First-principles data

Task: estimate the r2SCAN meta-GGA result for orthorhombic Y2Cu3Au (Fmmm).
Answer: (ρλ)_max (worst transport axis) 17.7 ×10⁻¹⁶ Ω m²

Q: What does r2SCAN meta-GGA give for tetragonal La2MgZn4In3 (P-4m2)?
A: The (ρλ)_max (worst transport axis) is 30.3 ×10⁻¹⁶ Ω m².

Q: What does r2SCAN meta-GGA give for HfCoSi (Pnma)?
A: The (ρλ)_max (worst transport axis) is 35.7 ×10⁻¹⁶ Ω m² and the spin polarization of the current is -11 %.

Task: estimate the r2SCAN meta-GGA result for tetragonal ordered BaZn2Ga0.5Al1.5 (P-4m2).
Answer: (ρλ)_max (worst transport axis) 19.7 ×10⁻¹⁶ Ω m²

Q: What does r2SCAN meta-GGA give for Ta4AlGe (P4/mcc)?
A: The (ρλ)_max (worst transport axis) is 29.8 ×10⁻¹⁶ Ω m².

Task: estimate the r2SCAN meta-GGA result for hexagonal MgFeAl9 (P63/mmc).
Answer: (ρλ)_max (worst transport axis) 30.4 ×10⁻¹⁶ Ω m²

Task: estimate the r2SCAN meta-GGA result for orthorhombic Ti4In (Immm).
Answer: (ρλ)_max (worst transport axis) 55.8 ×10⁻¹⁶ Ω m²

Task: estimate the r2SCAN meta-GGA result for rhombohedral SrCoGe2 (R-3m).
Answer: (ρλ)_max (worst transport axis) 26.7 ×10⁻¹⁶ Ω m² and spin polarization of the current 17 %

Task: estimate the r2SCAN meta-GGA result for trigonal ordered Zr0.25Ti0.75Sb0.5As0.5 (P3m1).
Answer: (ρλ)_max (worst transport axis) 49.5 ×10⁻¹⁶ Ω m²

Task: estimate the r2SCAN meta-GGA result for tetragonal CaMnIn5 (P4/mmm).
Answer: (ρλ)_max (worst transport axis) 19.0 ×10⁻¹⁶ Ω m² and spin polarization of the current 11 %

Q: What does r2SCAN meta-GGA give for Fe2IrSi (P4mm)?
A: The (ρλ)_max (worst transport axis) is 21.7 ×10⁻¹⁶ Ω m² and the spin polarization of the current is 52 %.

Task: estimate the r2SCAN meta-GGA result for Ba9Sr2Ca (P4/mmm).
Answer: (ρλ)_max (worst transport axis) 52.8 ×10⁻¹⁶ Ω m² and spin polarization of the current 26 %

Task: estimate the r2SCAN meta-GGA result for Ba2Pt4InSn3 (P-4m2).
Answer: (ρλ)_max (worst transport axis) 29.1 ×10⁻¹⁶ Ω m²

Task: estimate the r2SCAN meta-GGA result for VWRh6 (P-6m2).
Answer: (ρλ)_max (worst transport axis) 11.4 ×10⁻¹⁶ Ω m²

Q: What does r2SCAN meta-GGA give for orthorhombic Y3Ga2Sn2 (Immm)?
A: The (ρλ)_max (worst transport axis) is 31.1 ×10⁻¹⁶ Ω m².

Q: What does r2SCAN meta-GGA give for tetragonal MgZr (P4/nmm)?
A: The (ρλ)_max (worst transport axis) is 25.3 ×10⁻¹⁶ Ω m².

Q: What does r2SCAN meta-GGA give for rhombohedral Sr3Pt7Cu2 (R-3m)?
A: The (ρλ)_max (worst transport axis) is 29.0 ×10⁻¹⁶ Ω m².

Q: What does r2SCAN meta-GGA give for orthorhombic Ca3Ag3Ga8 (Immm)?
A: The (ρλ)_max (worst transport axis) is 25.4 ×10⁻¹⁶ Ω m².

Task: estimate the r2SCAN meta-GGA result for hexagonal V12Al3C8 (P63/mcm).
Answer: (ρλ)_max (worst transport axis) 81.5 ×10⁻¹⁶ Ω m²

Task: estimate the r2SCAN meta-GGA result for monoclinic MnCo4Sn6 (Cm).
Answer: (ρλ)_max (worst transport axis) 74.9 ×10⁻¹⁶ Ω m²

Q: What does r2SCAN meta-GGA give for tetragonal HfPt9In2 (P4/mmm)?
A: The (ρλ)_max (worst transport axis) is 17.9 ×10⁻¹⁶ Ω m².

Task: estimate the r2SCAN meta-GGA result for orthorhombic CoIr2 (Cmcm).
Answer: (ρλ)_max (worst transport axis) 14.2 ×10⁻¹⁶ Ω m²

Task: estimate the r2SCAN meta-GGA result for hexagonal CeCu2Al3 (P6/mmm).
Answer: (ρλ)_max (worst transport axis) 22.9 ×10⁻¹⁶ Ω m² and spin polarization of the current -27 %

Task: estimate the r2SCAN meta-GGA result for orthorhombic HfRhSi2 (Pnma).
Answer: (ρλ)_max (worst transport axis) 43.3 ×10⁻¹⁶ Ω m²